compound	case	theory	remark	result
a-SiO2 with a surface OH coverage of 4.1 per nm²	reaction O-H* + Hf(OiPr)4 → O-Hf(OiPr)3* + iPrOH (Hf(OiPr)4 = tetraisopropoxohafnium) at a full inhibitor layer of bis(dimethylamino)dimethylsilane (bound by SiMe2(NMe2)2 + H* → SiC4H12N* + C2H7N; 2.1 per nm²), less one molecule per cell,, 1.45 nm² supercell, gas pressure 10 Pa	transition-state theory on optB88-vdW//r2SCAN+rVV10	not checked against measurements; an unconfirmed saddle; crowded by its periodic images; one patch of a glass that a learned potential made; the reference layer relaxed to a lower form; the separated products may be too high; the slab has a lower form; with estimated vibrations	log10 of the net rate per site in s⁻¹, ignoring competing reactions (150 °C) 4.1; log10 of the net rate per site in s⁻¹, ignoring competing reactions (250 °C) 4.1; log10 of the net rate per site in s⁻¹, ignoring competing reactions (350 °C) 4.0
amorphous Si3N4 with 4.3 NH2 and 4.3 NH per 100 Å² of surface	reaction Mo(CO)6 → Mo(CO)5* + CO at a full inhibitor layer of CF3COOH (bound by CF3COOH + NH2* → C2O2F3* + NH3; 3.4 per nm²), less one molecule per cell,, 1.16 nm² supercell, gas pressure 10 Pa	transition-state theory on r2SCAN+rVV10	not checked against measurements; its edge-sharing tetrahedra may be unusually reactive; one patch of a glass that a learned potential made; the slab has a lower form; with estimated vibrations	log10 of the net rate per site in s⁻¹, ignoring competing reactions (150 °C) -10.6; log10 of the net rate per site in s⁻¹, ignoring competing reactions (250 °C) -8.8; log10 of the net rate per site in s⁻¹, ignoring competing reactions (350 °C) -7.5
clean (111) facet of Cu	reaction [C5H7O2]* + Hf(OtBu)4 → OtBu* + [C5H7O2]Hf(OtBu)3* (Hf(OtBu)4 = tetrakis(tert-butoxo)hafnium) at a full inhibitor layer of acetylacetone (enol) (bound by Hacac → C5H7O2* + ½ H2; 2.7 per nm²), 1.48 nm² supercell, gas pressure 10 Pa	transition-state theory on rev-vdW-DF2//r2SCAN+rVV10	not checked against measurements; a product has no bond to the surface, and might desorb; from a constrained structure, not a true saddle; with estimated vibrations	log10 of the net rate per site in s⁻¹, ignoring competing reactions (150 °C) -15.0; log10 of the net rate per site in s⁻¹, ignoring competing reactions (250 °C) -13.0; log10 of the net rate per site in s⁻¹, ignoring competing reactions (350 °C) -11.6
a-Al2O3 with a surface OH coverage of 7.2 per nm²	reaction O-H* + SiHCl3 → O-SiCl3* + H2, 1.11 nm² supercell, gas pressure 10 Pa	transition-state theory on optB88-vdW//r2SCAN+rVV10	r2SCAN+rVV10 missed its lab check on sticking probabilities; a higher saddle may lie on the way; includes a surface proton's move; one patch of a glass that a learned potential made; other bonds change too; the slab has a lower form; with estimated vibrations	log10 of the net rate per site in s⁻¹, ignoring competing reactions (150 °C) 3.1; log10 of the net rate per site in s⁻¹, ignoring competing reactions (250 °C) 2.4; log10 of the net rate per site in s⁻¹, ignoring competing reactions (350 °C) 2.0; log10 of the net rate per site in s⁻¹, ignoring competing reactions (450 °C) 1.6
clean (0001) facet of Ru	reaction Ru(EtCp)(dmpd) → C14H19Ru* + H* (by C-H scission; Ru(EtCp)(dmpd) = (2,4-dimethylpentadienyl)(ethylcyclopentadienyl)ruthenium) at a full inhibitor layer of 3-hexyne (bound by hexyne → C6H9* + ½ H2; 3.2 per nm²), 1.57 nm² supercell, gas pressure 10 Pa	transition-state theory on optB88-vdW//r2SCAN+rVV10	not checked against measurements; a product has no bond to the surface, and might desorb; assumes that the H is carried off; with estimated vibrations	log10 of the net rate per site in s⁻¹, ignoring competing reactions (150 °C) -18.2; log10 of the net rate per site in s⁻¹, ignoring competing reactions (250 °C) -14.9; log10 of the net rate per site in s⁻¹, ignoring competing reactions (350 °C) -12.7
clean (110) facet of Ta	reaction aniline → C6H6N* + H* (by C-H scission), 1.23 nm² supercell, gas pressure 10 Pa	transition-state theory on optB88-vdW//r2SCAN+rVV10	r2SCAN+rVV10 missed its lab check on sticking probabilities	log10 of the net rate per site in s⁻¹, ignoring competing reactions (150 °C) 4.4; log10 of the net rate per site in s⁻¹, ignoring competing reactions (250 °C) 4.4; log10 of the net rate per site in s⁻¹, ignoring competing reactions (350 °C) 4.3; log10 of the net rate per site in s⁻¹, ignoring competing reactions (450 °C) 4.3
a-HfO2 with a surface OH coverage of 6.7 per nm²	reaction benzaldehyde → benzaldehyde* (bound by its C and its O), 1.19 nm² supercell, gas pressure 10 Pa	transition-state theory on optB88-vdW//r2SCAN+rVV10	r2SCAN+rVV10 missed its lab check on sticking probabilities; one patch of a glass that a learned potential made; the product can fall back, so it assumes a further step that takes 1 s	log10 of the net rate per site in s⁻¹, ignoring competing reactions (150 °C) -7.9; log10 of the net rate per site in s⁻¹, ignoring competing reactions (250 °C) -8.0; log10 of the net rate per site in s⁻¹, ignoring competing reactions (350 °C) -9.0; log10 of the net rate per site in s⁻¹, ignoring competing reactions (450 °C) -9.8
a-InGaZnO4 with a surface OH coverage of 6.9 per nm²	reaction O-H* + Hf(NMe2)4 → O-Hf(NMe2)3* + HNMe2 (Hf(NMe2)4 = tetrakis(dimethylamido)hafnium) at a full inhibitor layer of aniline (bound by aniline + OH* → C6H6N* + H2O; 4.3 per nm²), less one molecule per cell,, 1.16 nm² supercell, gas pressure 10 Pa	transition-state theory on rev-vdW-DF2//r2SCAN+rVV10	not checked against measurements; one patch of a glass that a learned potential made; the slab has a lower form; with estimated vibrations	log10 of the net rate per site in s⁻¹, ignoring competing reactions (150 °C) -9.4; log10 of the net rate per site in s⁻¹, ignoring competing reactions (250 °C) -8.8; log10 of the net rate per site in s⁻¹, ignoring competing reactions (350 °C) -8.4